First-principles data

compound	symmetry	theory	effective mass of electrons [m₀]
Tl2Ga2Sb2O7	P-3m1	r²SCAN	0.61